Calculations on an isolated pair of neutral Li and Hg atoms (lowest electronic state found, classical scattering by the repulsive part of the potential, by centre-of-mass energy) with scalar-relativistic CCSD(T) (remark: not checked against measurements) yield a momentum-transfer cross section (at 100 eV) of 2.37 Å², a momentum-transfer cross section (at 300 eV) of 1.25 Å² and a momentum-transfer cross section (at 1000 eV) of 0.555 Å². Calculations on a neutral As atom interacting with a neutral In atom in vacuum (lowest state found, classical two-body scattering using the repulsive portion of V(R), COM collision energy) with scalar-relativistic LDA (remark: not checked against measurements) yield a momentum-transfer cross section (at 100 eV) of 4.49 Å², a momentum-transfer cross section (at 300 eV) of 2.92 Å², a momentum-transfer cross section (at 1000 eV) of 1.65 Å² and a momentum-transfer cross section (at 3000 eV) of 0.861 Å².